a free-standing (-111) film of 5 cation layers cut from monoclinic (P21/c) Hf0.5Zr0.5O2, Hf and Zr in alternate planes, with 1 HF taken up on each face per 44 Å² cell
functional: one-shot HSE06 on r²SCAN+rVV10 orbitals and geometries
remark: not checked against measurements; sensitive to the arrangement of H; the k-mesh can miss a band edge
ionisation energy (face with the higher vacuum level): 7.64 eV
ionisation energy (face with the lower vacuum level): 7.56 eV
electron affinity (face with the higher vacuum level): 2.02 eV
electron affinity (face with the lower vacuum level): 1.94 eV
theoretical band gap (counting any surface states): 5.61 eV

freestanding (110)-oriented HfO2 thin film 8 cation layers thick, cut from the ferroelectric orthorhombic Pca2_1 phase, polar axis c, with 1 H2O taken up on each face per 36 Å² cell
functional: r²SCAN+rVV10
remark: the same calculation in HSE06 missed its lab check; sensitive to the arrangement of H; the k-mesh can miss a band edge
ionisation energy (from the bulk band edge, mean of both faces): 6.51 eV

freestanding ZrO2 membrane with (111) faces and 5 cation layers, derived from the monoclinic P21/c polymorph, with 2 × (O replaced by 2 F) on each face per 49 Å² cell
functional: r²SCAN+rVV10
remark: the same calculation in HSE06 missed its lab check; the k-mesh can miss a band edge
ionisation energy (from the bulk band edge, mean of both faces): 8.46 eV